Computed values

We ran r2SCAN+rVV10 in VASP on graphene with an adsorbed Ir_4 cluster (putative global minimum, unreacted with the surface) (remark: this method missed its lab check) and found that its E$_b$/n relative to isolated gas-phase atoms (positive = bound) is 3.69 eV.
When an O atom (bonded to 2 In and 2 Ga; 2.97 Å from the defect) at an O vacancy holding one H (charge +1; as H on metal; the missing O was bonded to 2 Ga and 1 Zn; nearest metals Ga at 1.9 Å, Zn at 2.7 Å, Ga at 3.1 Å, Zn at 3.2 Å and Ga at 3.3 Å) in InGaZnO$_4$ in a low-density amorphous state at 5.24 g/cm³ is calculated with LAK on r2SCAN geometries (remark: such values missed their lab check; a learned potential made the glass), the NQCC C_Q for ¹⁷O is 2.41 MHz.
When w-AlN with 8.33% Y on the cation sublattice, ordered as complete columns parallel to c (σ = 0, Al$_{44}$Y$_4$N$_{48}$ supercell) is calculated with HSE06 hybrid DFT (remark: this method missed its lab check), the calculated band gap E$_g$ (counting any defect levels) is 5.2 eV.
We ran LAK on r2SCAN geometries on an O atom (bonded to 4 In; 3.48 Å from the defect) at interstitial H (charge -1; as a hydroxyl; nearest metals In at 2.9 Å, In at 2.9 Å, In at 2.9 Å, In at 3.0 Å and In at 3.0 Å) in amorphous In$_2$O$_3$ (remark: such values missed their lab check; a learned potential made the glass; it may ionize in a larger cell; metals trap two of the electrons, and in HSE06 such forms are almost never as stable as charge +1; includes a lasting rearrangement of the glass) and found that its NQCC C_Q for ¹⁷O is -1.79 MHz.
We ran LAK on r2SCAN geometries on an In atom (bonded to 6 O; 3.87 Å from the defect) at an O vacancy holding one H (charge +1; as H on metal; the missing O was bonded to 1 In and 3 Zn; nearest metals Zn at 1.6 Å, Zn at 2.3 Å, In at 2.3 Å, Zn at 2.9 Å and Zn at 3.6 Å) in amorphous In-Zn oxide (In:Zn = 1:2) (remark: such values missed their lab check, which had only other elements; a learned potential made the glass; includes a lasting rearrangement of the glass) and found that its ¹¹⁵In nuclear quadrupole coupling constant (C_Q) is -154 MHz.
We ran r2SCAN+rVV10 on the band of the Hf-Cl stretch of Cl bonded to two Hf (mixed with the skeletal bend at Hf bonded to Cl and six O; one mode per cell) at the reacting site after the step O-H* + HfCl4 → O-HfCl3* + HCl on hydroxylated monoclinic HfO2(001), with 7.6 bridging OH per nm² (1.1 nm² cell) (remark: not checked against measurements; the product may have lower forms; less sure, as it couples to atoms that were held) and found that its absolute IR intensity A per cell (E-field perpendicular to the surface) is 3.1 km/mol.
We ran PBE0-D3(BJ)//ωB97X-D3(BJ) on the SnCl(OH)$_2$ + Cl⁺ + 2e⁻ channel in the electron ionization of gas-phase SnCl$_2$(OH)$_2$ (remark: not checked against measurements) and found that its reaction threshold energy from thermochemistry at 0 K is 16.56 eV.
When Heusler Au$_2$ScAl is calculated with PBEsol + Boltzmann transport (remark: the same calculation in r2SCAN missed its lab check; the phonons aren't converged; the lattice has imaginary phonons at 295 K in one or more functionals; the mean free path is too short for Boltzmann transport to be reliable), the phonon-limited electrical resistivity at 295 K is 39.1 μΩ cm, the phonon-limited electrical resistivity at 373 K is 48.7 μΩ cm and the phonon-limited electrical resistivity at 673 K is 82.0 μΩ cm.